{"compound": "amorphous Zr69Si31 oxynitride with 13% N", "method": "r2SCAN+rVV10", "remark": "a learned potential made the glass", "ρ [g/cm^3]": 4.537, "Young's modulus of elasticity [GPa]": 116, "avg. CN of cations": 5.49, "bond length averaged over all bonds [Å]": 2.025, "formation energy per atom [eV/atom]": -3.13}
{"compound": "glassy Ge–Te–Se (20 at.% Ge, 21 at.% Te and 59 at.% Se)", "method": "r2SCAN with HSE06's shift", "remark": "a learned potential made the glass; this method failed a lab check: Tauc gap, between like materials", "computed optical band gap E_g from the Tauc plot [eV]": 1.26}
{"compound": "glassy (Zr₀.₅₈Hf₀.₄₂)O₂", "method": "r2SCAN with HSE06's shift", "remark": "a learned potential made the glass", "computed optical band gap E_g from the Tauc plot [eV]": 5.14, "refractive index n at λ = 633 nm": 2.170}
{"compound": "glassy hafnium aluminum zirconium oxide (Al/(Hf+Al+Zr) = 0.24, Zr/(Hf+Al+Zr) = 0.06)", "method": "DFT (r2SCAN)", "remark": "a learned potential made the glass", "low-frequency dielectric constant": 17.7}